First-principles data

## delafossite CuAlO2 (R-3m), aluminum-site selenium, 1 in 7
r2SCAN results
calculated maximum gap around the Fermi energy: 1.076 eV
calculated electronic gap between occupied and empty levels: 1.076 eV

## KAlS2 (C2)
BLYP results
calculated maximum gap around the Fermi energy: 3.359 eV
calculated electronic gap between occupied and empty levels: 3.359 eV

## Cu2HgSnTe4 (I-42m)
PBE0 results
calculated maximum gap around the Fermi energy: 0.937 eV
calculated electronic gap between occupied and empty levels: 0.937 eV

## GaAlBN3 (Cmc2_1), neutral native boron interstitial, 24-atom cell
HSE06 results
remark: doubtful
calculated maximum gap around the Fermi energy: 1.738 eV

## delafossite CuInO2 (R-3m)
HSE06 results
calculated maximum gap around the Fermi energy: 1.711 eV
calculated electronic gap between occupied and empty levels: 1.711 eV

## double perovskite Sr2AlTaO6, tantalum-site cadmium, 1 in 4
r2SCAN results
calculated maximum gap around the Fermi energy: 3.743 eV
calculated electronic gap between occupied and empty levels: 0.000 eV

## LiBaBO3 (P2_1/c), boron-site zinc, 12.5% Zn
HSE06 results
calculated maximum gap around the Fermi energy: 4.489 eV
calculated electronic gap between occupied and empty levels: 1.385 eV
total magnetization of the cell: 1 Bohr magnetons
largest atomic spin magnetic moment: 0.413 Bohr magnetons

## HfBr2I2 (P-1)
PBE0 results
calculated maximum gap around the Fermi energy: 3.998 eV
calculated electronic gap between occupied and empty levels: 3.998 eV